First-principles data

Ag$_{3}$Co [#187], -2% biaxial strain in the (0001) plane
functional: PBE
ε$_{⊥}$ (normal to the (0001) plane): 1.751 %

wurtzite ZnS [#186], -2.4% biaxial strain in the (0001) plane
functional: PBEsol
ε$_{⊥}$ (normal to the (0001) plane): 1.527 %